Calculated properties

Calculations on the (10-10) surface of CaCo2F6 (P-31m) (ending in half a plane of CaF2 over CoF2, from the bulk band edges) with r²SCAN+U yield an electron affinity of 2.30 eV.